Computed values

delafossite PdCoO2 (space group R-3m), -1.2% biaxial strain in the (0001) plane | r²SCAN+SOC | atomic volume 10.0 Å^3/atom
Bi$_2$S$_2$Te (space group C2/m, No. 12), -0.75% uniaxial strain along [100] | r²SCAN+D3(BJ) | energy difference ΔE with respect to the unstrained lattice 0.298 meV atom⁻¹ | axial stress under uniaxial loading (tensile positive) -0.441 GPa
VNb (space group Fd-3m) | MACE-MPA-0 (machine-learned potential) | atomic volume 16.0 Å^3/atom
K$_3$Ta$_2$NbO$_9$ (space group P$\bar{3}$m1, No. 164) | DFT-PBEsol | VRH shear modulus G 125.5 GPa | polycrystalline Young's modulus (Hill) 311.0 GPa | elastic stiffness constant C$_{11}$ 356.8 GPa | elastic stiffness constant C$_{12}$ 105.5 GPa | elastic stiffness constant C$_{13}$ 133.3 GPa
In$_4$Al$_2$NAs$_5$ (space group Pm, No. 6), on the lattice of In4Al2NP5 | MACE-MPA-0 (machine-learned potential) | lowest zone-center optical phonon frequency (negative if imaginary) 40.10 cm⁻¹
CdMg$_2$S$_3$ (space group Cc, No. 9) | DFT-r2SCAN | atomic volume 23.5 Å^3/atom
CrFe$_2$ZnN (space group P4/mmm, No. 123) | MACE-MPA-0 (machine-learned potential) (remark: without LO-TO splitting) | ω$_{max}$(Γ) 462 cm⁻¹
Pt$_2$AgGa$_2$ (space group P$\bar{3}$m1, No. 164) | DFT-HSE06 (remark: without LO-TO splitting) | ω$_{max}$(Γ) 207 cm⁻¹
Ca$_3$Nb$_2$O$_8$ (space group R$\bar{3}$m, No. 166) | DFT-r2SCAN | lowest zone-center optical phonon frequency (negative if imaginary) -91.57 cm⁻¹
Nb$_2$W$_2$RuC$_5$ (space group P3m1, No. 156) | PET-OMat-S (machine-learned potential) | formation energy -0.02 eV/atom
Ti$_6$AgGe (space group P$\bar{6}$m2, No. 187), on the lattice of Ti6AgSn | r²SCAN+SOC (remark: doubtful: the average over energy may be far from the value at the Fermi level itself, and can even change the other way) | average DOS within approximately ±0.2 eV of the Fermi level 1.116 states/eV per atom
CaGeCl$_4$ (space group C2/m, No. 12) | DFT-HSE06 | calculated minimum direct energy gap 4.120 eV